Simulation summary

When Ag at the Σ5 (310)/[001] symmetric tilt GB in body-centred cubic Mo (one solute atom per 0.78 nm²) is calculated with RPBE (remark: the same calculation in r2SCAN missed its lab check), the minimum segregation energy over all sites, relative to a substitutional site in bulk Mo (negative if bound) is -0.70 eV.